MoSTe, two-dimensional structure, uniaxially strained by -2% along a shortest lattice vector
functional: LDA (VWN)
remark: doubtful
electron effective mass: 0.66 m₀

CsSnBrCl2 (space group P4/mmm, No. 123)
functional: PET-OMat-S (machine-learned potential)
ΔE_f: -1.54 eV per atom